WC predicts that an isolated sheet of PbSnO₂ (+1.6% equibiaxial in-plane strain) has an ionization potential of 4.3 eV.
HSE06@PBE gives an isolated sheet of BiGaSe₂Te (keeping the BiSbSe₂Te lattice) (remark: doubtful) an ionization potential of 6.3 eV.
PBE+D3(BJ) gives an isolated sheet of ordered Cd₀.₅Hg₀.₅Br₂ (uniaxial strain εyy = +3.2%, y in-plane and ⊥ shortest lattice vector) an ionization potential of 7.0 eV.
PW91 gives an isolated sheet of InTe (-1% equibiaxial in-plane strain) an ionization potential of 5.5 eV.
WC predicts that an isolated sheet of GaS (-1.2% equibiaxial in-plane strain) has an ionization potential of 6.3 eV.
LDA predicts that an isolated sheet of MoSeTe (-1.2% equibiaxial in-plane strain) (remark: doubtful) has an ionization potential of 5.7 eV.
HSE06@PBE gives a sheet of MoSTe (-1.5% biaxial strain in its plane) (remark: doubtful) an ionization potential of 4.7 eV.
HSE gives a sheet of PbSb2Te4 an ionization potential of 5.4 eV.